{"formula": "baddeleyite-type HfO₂", "case": "Wᵢ, charge +1, spin 1/2, about C1 symmetry, nucleus: Hf with 7 O at 2.07 to 2.31 Å and 1 W at 2.59 Å, 2.59 Å from the atom with the most spin", "xc": "HSE06", "remark": "hardly checked against measurements for such a metal; the isotropic part lacks core polarization", "hafnium-177 hyperfine interaction tensor eigenvalue closest to zero [MHz]": 2.32, "¹⁷⁷Hf principal hyperfine coupling constant (middle by magnitude) [MHz]": 2.77, "largest-magnitude principal value of the ¹⁷⁷Hf hyperfine tensor [MHz]": 6.19}